First-principles data

| Formula | Space group | Case | Functional | Result |
|---|---|---|---|---|
| PtRu4Nb3 | I4/mmm | - | DFT (PBEsol) | stiffness matrix element C33 321.4 GPa; stiffness matrix element C44 122.8 GPa; polycrystalline Poisson's ratio ν (Hill average) 0.347; longitudinal sound speed in the polycrystalline material 5.630 km/s; polycrystalline transverse sound velocity 2.723 km/s; Debye temperature derived from elastic moduli 367.5 K |
| Co2IrAl4 | R-3m | on the lattice of Co2NiAl4 | DFT (PBEsol) | stiffness matrix element C33 343.2 GPa; stiffness matrix element C44 94.38 GPa; polycrystalline Poisson's ratio ν (Hill average) 0.276; longitudinal sound speed in the polycrystalline material 6.679 km/s; polycrystalline transverse sound velocity 3.718 km/s; Debye temperature derived from elastic moduli 528.5 K |
| NiCoTi2Si2 | R3m | - | DFT (PBEsol) | stiffness matrix element C33 207.8 GPa; stiffness matrix element C44 37.67 GPa; polycrystalline Poisson's ratio ν (Hill average) 0.369; longitudinal sound speed in the polycrystalline material 6.414 km/s; polycrystalline transverse sound velocity 2.920 km/s; Debye temperature derived from elastic moduli 403.6 K |
| MgGaInO4 | R3m | - | DFT (PBEsol) | stiffness matrix element C33 238.4 GPa; stiffness matrix element C44 67.16 GPa; polycrystalline Poisson's ratio ν (Hill average) 0.330; longitudinal sound speed in the polycrystalline material 6.587 km/s; polycrystalline transverse sound velocity 3.318 km/s; Debye temperature derived from elastic moduli 488.5 K |
| SnPbMgTe3 | P3m1 | - | BEEF-vdW | stiffness matrix element C33 60.45 GPa; stiffness matrix element C44 26.57 GPa; polycrystalline Poisson's ratio ν (Hill average) 0.270; longitudinal sound speed in the polycrystalline material 3.270 km/s; polycrystalline transverse sound velocity 1.836 km/s; Debye temperature derived from elastic moduli 190.3 K |
| InCaCl3 | R3m | - | HSE06 hybrid DFT | stiffness matrix element C33 27.59 GPa; stiffness matrix element C44 13.81 GPa; polycrystalline Poisson's ratio ν (Hill average) 0.289; longitudinal sound speed in the polycrystalline material 3.566 km/s; polycrystalline transverse sound velocity 1.942 km/s; Debye temperature derived from elastic moduli 202.6 K |
| Ag3RhSr4 | R-3m | - | HISS | stiffness matrix element C33 55.95 GPa; stiffness matrix element C44 17.38 GPa; polycrystalline Poisson's ratio ν (Hill average) 0.298; longitudinal sound speed in the polycrystalline material 3.035 km/s; polycrystalline transverse sound velocity 1.627 km/s; Debye temperature derived from elastic moduli 176.1 K |
| YCrRh6 | P4/mmm | - | DFT-LDA | stiffness matrix element C33 350.1 GPa; stiffness matrix element C44 136.6 GPa; polycrystalline Poisson's ratio ν (Hill average) 0.281; longitudinal sound speed in the polycrystalline material 6.014 km/s; polycrystalline transverse sound velocity 3.321 km/s; Debye temperature derived from elastic moduli 456.5 K |
| Tl2PdF6 | P-3m1 | - | DFT (PBEsol) | stiffness matrix element C33 36.58 GPa; stiffness matrix element C44 8.32 GPa; polycrystalline Poisson's ratio ν (Hill average) 0.348; longitudinal sound speed in the polycrystalline material 2.435 km/s; polycrystalline transverse sound velocity 1.174 km/s; Debye temperature derived from elastic moduli 157.2 K |
| GaV2B | P63/mmc | same cell size and shape as V2GaC | HSE06 hybrid DFT | stiffness matrix element C33 363.7 GPa; stiffness matrix element C44 170.3 GPa; polycrystalline Poisson's ratio ν (Hill average) 0.249; longitudinal sound speed in the polycrystalline material 7.789 km/s; polycrystalline transverse sound velocity 4.503 km/s; Debye temperature derived from elastic moduli 657.7 K |
| ZnKP | P-6m2 | - | DFT (PBEsol) | stiffness matrix element C33 54.62 GPa; stiffness matrix element C44 15.08 GPa; polycrystalline Poisson's ratio ν (Hill average) 0.223; longitudinal sound speed in the polycrystalline material 4.973 km/s; polycrystalline transverse sound velocity 2.968 km/s; Debye temperature derived from elastic moduli 339.9 K |
| Al3Se2S | P3m1 | at a pressure of 3 GPa | r2SCAN+D3(BJ) | stiffness matrix element C33 78.01 GPa; stiffness matrix element C44 18.78 GPa; polycrystalline Poisson's ratio ν (Hill average) 0.274 |
| MoHf4S8Te2 | P3m1 | - | rVV10 | stiffness matrix element C33 45.20 GPa; stiffness matrix element C44 10.89 GPa; polycrystalline Poisson's ratio ν (Hill average) 0.241 |
| calcium thiogallate | I4/m | - | DFT (PBEsol) | stiffness matrix element C33 94.49 GPa; stiffness matrix element C44 7.31 GPa; polycrystalline Poisson's ratio ν (Hill average) 0.239; longitudinal sound speed in the polycrystalline material 3.667 km/s; polycrystalline transverse sound velocity 2.147 km/s; Debye temperature derived from elastic moduli 249.3 K |
| Hf3GeO8 | I-42m | on the lattice of Hf3SiO8 | HISS+SOC | stiffness matrix element C33 414.1 GPa; stiffness matrix element C44 29.97 GPa; polycrystalline Poisson's ratio ν (Hill average) 0.378; longitudinal sound speed in the polycrystalline material 6.081 km/s; polycrystalline transverse sound velocity 2.692 km/s; Debye temperature derived from elastic moduli 413.9 K |
| Ga6NiSr | P4/mmm | - | DFT (PBEsol) | stiffness matrix element C33 134.7 GPa; stiffness matrix element C44 35.30 GPa; polycrystalline Poisson's ratio ν (Hill average) 0.283; longitudinal sound speed in the polycrystalline material 4.394 km/s; polycrystalline transverse sound velocity 2.417 km/s; Debye temperature derived from elastic moduli 306.2 K |
| Al2Se3 | I41md | - | HSE06 hybrid DFT | stiffness matrix element C33 45.93 GPa; stiffness matrix element C44 19.28 GPa; polycrystalline Poisson's ratio ν (Hill average) 0.240; longitudinal sound speed in the polycrystalline material 3.823 km/s; polycrystalline transverse sound velocity 2.234 km/s; Debye temperature derived from elastic moduli 243.3 K |
| cristobalite-like GeSe2 | I-42d | - | DFT (PBEsol) | stiffness matrix element C33 35.29 GPa; stiffness matrix element C44 21.09 GPa; polycrystalline Poisson's ratio ν (Hill average) 0.245; longitudinal sound speed in the polycrystalline material 2.639 km/s; polycrystalline transverse sound velocity 1.534 km/s; Debye temperature derived from elastic moduli 169.2 K |
| TiNbInC | P-3m1 | - | DFT (PBEsol) | stiffness matrix element C33 277.1 GPa; stiffness matrix element C44 104.3 GPa; polycrystalline Poisson's ratio ν (Hill average) 0.219; longitudinal sound speed in the polycrystalline material 6.382 km/s; polycrystalline transverse sound velocity 3.828 km/s; Debye temperature derived from elastic moduli 510.4 K |
| CdNi2AgSc4 | R-3m | - | r2SCAN meta-GGA | stiffness matrix element C33 144.2 GPa; stiffness matrix element C44 30.72 GPa; polycrystalline Poisson's ratio ν (Hill average) 0.350; longitudinal sound speed in the polycrystalline material 4.868 km/s; polycrystalline transverse sound velocity 2.337 km/s; Debye temperature derived from elastic moduli 297.3 K |
| lutetium fluoride | P63/m | same cell size and shape as NpF3 | DFT (PBEsol) | stiffness matrix element C33 41.32 GPa; stiffness matrix element C44 8.66 GPa; polycrystalline Poisson's ratio ν (Hill average) 0.309; longitudinal sound speed in the polycrystalline material 2.867 km/s; polycrystalline transverse sound velocity 1.507 km/s; Debye temperature derived from elastic moduli 201.2 K |
| Ni2AgSbTe4 | I-42m | - | r2SCAN meta-GGA | stiffness matrix element C33 67.41 GPa; stiffness matrix element C44 9.54 GPa; polycrystalline Poisson's ratio ν (Hill average) 0.418; longitudinal sound speed in the polycrystalline material 3.275 km/s; polycrystalline transverse sound velocity 1.231 km/s; Debye temperature derived from elastic moduli 136.8 K |
| RhLa3Se2 | I4/mmm | - | HSE06 hybrid DFT | stiffness matrix element C33 161.3 GPa; stiffness matrix element C44 27.74 GPa; polycrystalline Poisson's ratio ν (Hill average) 0.290; longitudinal sound speed in the polycrystalline material 4.009 km/s; polycrystalline transverse sound velocity 2.179 km/s; Debye temperature derived from elastic moduli 238.4 K |
| TlGaF6 | R-3 | on the lattice of InGaF6 | DFT (PBEsol) | stiffness matrix element C33 76.84 GPa; stiffness matrix element C44 44.29 GPa; longitudinal sound speed in the polycrystalline material 3.279 km/s; polycrystalline transverse sound velocity 1.982 km/s; Debye temperature derived from elastic moduli 276.1 K |